Within r²SCAN, hexagonal Ba₅V₃O₁₂F in P6₃/m is found to have a K_0 of 66 GPa.